DFT results

[DFT-r2SCAN] Cr3Si (space group Pm-3n): formation energy per atom = -0.16 eV atom⁻¹; vs measured: formation enthalpy = -141.5 kJ/mol (298 K)
[r²SCAN+rVV10] Tl2Pt3S4 (space group C2/m): formation energy per atom = -0.42 eV atom⁻¹